1. Hf2ZnCaN4 (P-3m1): r2SCAN meta-GGA formation energy from the elements -1.4 eV/atom
2. Ti3Fe8O18 (P3): r2SCAN+U formation energy from the elements -2.2 eV/atom
3. Cu3SF (R32): r2SCAN+rVV10 formation energy from the elements -0.6 eV/atom
4. Cu2FeHf (R3m): r2SCAN meta-GGA formation energy from the elements -0.1 eV/atom
5. BiAgCu (I4/mmm): r2SCAN+rVV10 formation energy from the elements 0.1 eV/atom
6. Ru3NaO8 (P-3m1): r2SCAN meta-GGA formation energy from the elements -1.0 eV/atom
7. Lu2ZrO5 (Cmcm): r2SCAN meta-GGA formation energy from the elements -3.8 eV/atom
8. ScAgSrTe3 (Cmcm): r2SCAN+rVV10 formation energy from the elements -1.3 eV/atom
9. CdBi2O6 (Pnnm): r2SCAN meta-GGA formation energy from the elements -1.0 eV/atom
10. Ag2GaAlTe4 (I-4): r2SCAN+rVV10 formation energy from the elements -0.3 eV/atom
11. Cu2SiO4 (P42/mcm): r2SCAN+U formation energy from the elements -1.7 eV/atom
12. P2O5 (P21/m): r2SCAN+rVV10 formation energy from the elements -2.1 eV/atom; vs experiment: P4O10 (phase not stated): formation enthalpy = -2980 kJ/mol, or -2.206 eV/atom (single crystal)
13. TaPmBr8 (P4/mmm): r2SCAN+rVV10 formation energy from the elements -1.3 eV/atom
14. Lu2NiO3(O2) (C2/m): r2SCAN+U formation energy from the elements -2.7 eV/atom
15. Cr7Ge (C2/m): r2SCAN meta-GGA formation energy from the elements 0.1 eV/atom
16. OsTm5Te4 (I4/m): r2SCAN+rVV10 formation energy from the elements -1.2 eV/atom